First-principles data

Zr5AlPb2 (I4/mcm), (101) surface, 7.4 Å film
functional: HSEsol
work function: 3.56 eV

InGa6Sb7 (P1), neutral In-on-Sb antisite (site 7 of 7), 28-atom cell, from the pure elements
functional: DFT (LDA)
remark: doubtful: it includes the strain energy of another functional's geometry
formation energy: 1.24 eV

La2Pt4SnSi3 (No. 21), Ga at the Si position (5-fold site), 1 out of 9
functional: r2SCAN+rVV10
density of states within about 0.4 eV of the Fermi level: 0.446 states/eV per atom

(010)-oriented Sr3Al2Si2 surface (No. 71), 11.9 Å thick
functional: DFT-r2SCAN
surface energy: 0.92 J/m²

Ca3Mg3In2 (P-62m), neutral In vacancy, 24-atom cell
functional: DFT-r2SCAN
density of states within about 0.4 eV of the Fermi level: 0.661 states/eV per atom

TiV5Mn4 (P4/mmm), (110) surface, 8.1 Å film
functional: HSEsol
work function: 4.81 eV

YSc4AlN6 (No. 47), Sn at the Sc position (site 2 of 2), 1 out of 8
functional: DFT-HSE06
calculated widest gap near the Fermi level: 1.317 eV
calculated gap between filled and empty levels: 0.000 eV

Ni5Si, (010) film, about 11 Å thick, with Co for the outermost Ni
functional: DFT-PBEsol
work function: 4.53 eV